Simulation summary

Calculations on triclinic Rh3Sn4 in P-1 with DFT-PBEsol yield a volume per atom of 19.6 Å³/atom. With r²SCAN+rVV10, we obtain for a Sb-for-Te substitution (SbTe) (site 2 of 2) in orthorhombic ordered CdS0.25Te0.75 in Pmm2 (site fraction 1/12) a calculated largest gap near EF of 0.768 eV and a calculated electronic gap between occupied and empty levels of 0.000 eV. With DFT-PBEsol, we obtain for a Hf-for-vanadium substitution (Hf_V) in rhombohedral Mo7V in R-3m (site fraction 1/4) a substitution energy E_sub of 0.13 eV. With HSE03, we obtain for a (11-20)-oriented trigonal Pt2RhRu3 surface in P3m1 (d_slab = 5.4 Å) an E_vac − EF of 4.86 eV. With TM, we obtain for rhombohedral Cu2GaRuSc4 in R-3m a density of states N(E) averaged over approximately EF ± 0.4 eV of 0.602 states/eV per atom. Calculations on RbCdInI4Br2 in C2 with DFT-HSE06 yield an E_mix (ref. RbCdInBr6 and RbCdInI6, both P312) of 0.613 meV/atom. With r²SCAN+D3(BJ), we obtain for Hf3TiS4Se4 in Cm a volume per atom of 23.1 Å³/atom. Calculations on a (11-20)-oriented rhombohedral CoFe2Ni surface in R3m (d_slab = 7.4 Å) with HISS (remark: doubtful: it includes the strain energy of another functional's geometry) yield a γ_surf of 1.35 J m-2. Calculations on Na substituting for Zr in ZrIrPt2 in P4/mmm (1 in 8) with SG4 yield a density of states N(E) averaged over approximately EF ± 0.4 eV of 0.606 states/eV per atom. Calculations on a (010) film of Hf2S3 (about 11 Å thick, with Te for the outermost S) with DFT-HSE06 yield a density of states N(E) averaged over approximately EF ± 0.2 eV of 0.274 states/eV per atom. With PET-OMAD-S (machine-learned potential), we obtain for tetragonal Cl4CuIn in I-4 (remark: doubtful: it relaxed to a cell whose proportions differ from the given one's by over 8%) a bulk modulus B of 5 GPa. With DFT (LDA), we obtain for a neutral Si monovacancy (VSi) (site 3 of 4) in monoclinic Ir3RhSi4 in Pm (pure-element reservoirs, 32-atom supercell) (remark: doubtful: it includes the strain energy of another functional's geometry) an energy of formation of 4.06 eV. Calculations on a (010)-oriented monoclinic CFSr surface in C2/m (d_slab = 4.1 Å) with SevenNet-0 (machine-learned potential) yield a γ_surf of 0.48 J m-2. Calculations on the (110) surface of Sc3GaO in Cmcm (9.5 Å film) with DFT-PBEsol yield a density of states N(E) averaged over approximately EF ± 0.2 eV of 0.980 states/eV per atom. With PET-MAD-S 1.6 (machine-learned potential), we obtain for monoclinic BaMo2Se3W in P2_1/m a shear modulus (VRH average) of 28.02 GPa, a Hill Young's modulus EH of 71.03 GPa, a frequency of the highest optical mode at Γ in the computed cell of 263.1 cm⁻¹, an E_mix (ref. BaMo3Se3 and BaW3Se3, both P63/m) of -3.448 meV/atom, a Hill-averaged Poisson ratio of 0.268 and a polycrystalline longitudinal elastic wave velocity vl of 3.369 km/s. With DFT-HSE06, we obtain for a (100)-oriented tetragonal CuGa3Ir4 surface in I4/mmm (d_slab = 6.4 Å) (remark: doubtful: it includes the strain energy of another functional's geometry) a γ_surf of 1.98 J m-2. Calculations on a Ni-for-Ir substitution (Ni_Ir) in tetragonal IrV (site fraction 1/16) with DFT-r2SCAN yield a substitution energy E_sub of 0.64 eV. With DFT-PBEsol, we obtain for tetragonal CuGa4Rh3Sr2 in P-4m2 a density of states N(E) averaged over approximately EF ± 0.4 eV of 0.513 states/eV per atom. With DFT (LDA), we obtain for tetragonal Ge2Ni4PdPt3Ti2 in I4mm (remark: doubtful: it includes the strain energy of another functional's geometry) a ΔHf of -0.41 eV per atom. Calculations on a neutral S vacancy (site 2 of 2) in Cd2SSe in Pmm2 (24-atom cell) with M06-SX yield a calculated largest gap near EF of 1.744 eV and a calculated electronic gap between occupied and empty levels of 1.744 eV. Calculations on a sheet of Ca2PbBr6 in C2/m (1 layer) with rVV10 yield a me* of 0.69 m0. Calculations on a Pd-for-Si substitution (PdSi) (9-fold site) in orthorhombic Nb5Si3 in Fmmm (site fraction 1/12) with DFT (LDA) (remark: doubtful: it includes the strain energy of another functional's geometry) yield a substitution energy E_sub of 1.95 eV. With DFT-PBEsol, we obtain for the (001) surface of La3Co in Pnma (16.2 Å film) a density of states N(E) averaged over approximately EF ± 0.2 eV of 1.184 states/eV per atom. Calculations on In2AlGa5P6Sb2 in Pm with PET-OMAD-S (machine-learned potential) yield a polycrystalline longitudinal elastic wave velocity vl of 4.869 km/s, a vt (polycrystal) of 2.665 km/s and a θD^el of 309.0 K. Calculations on tetragonal CuPt2Ti in I4/mmm with TASK yield a calculated bandgap energy of 0.00 eV. With rSCAN, we obtain for a (11-20)-oriented rhombohedral BrCa2N surface in R-3m (d_slab = 7.3 Å) an electron affinity of 1.71 eV. With DFT-r2SCAN, we obtain for Nb5Fe in P4/mmm a density of states N(E) averaged over approximately EF ± 0.4 eV of 1.017 states/eV per atom, a spin polarization near EF of 5.35 % and a largest on-site spin moment of 2.091 μ_B. With rVV10, we obtain for a 2D sheet of rhombohedral SbSe3Si in R-3 (2-layer-thick film) an ionization energy of 5.43 eV. With DFT-HSE06, we obtain for orthorhombic ordered Ge0.25Si0.75 in Cmcm (+2.4% biaxial strain in the (010) plane) a calculated largest gap near EF of 0.729 eV and a calculated electronic gap between occupied and empty levels of 0.729 eV. Calculations on Fe substituting for Ni in Sc3Ru2Ni in P4/mmm (1 in 4) with r²SCAN+rVV10 yield a substitution energy E_sub of 1.22 eV. Calculations on V substituting for Cr in K2MgH4Cr2O10 in P-1 (1 in 6) with r²SCAN+rVV10 (remark: doubtful: it includes the strain energy of another functional's geometry) yield a substitution energy E_sub of 0.10 eV. Calculations on a (110)-oriented slab of AuLa3Zn2 (thickness ~8 Å, Cu replacing the outermost Au atoms) with DFT-PBEsol yield a density of states N(E) averaged over approximately EF ± 0.2 eV of 1.115 states/eV per atom.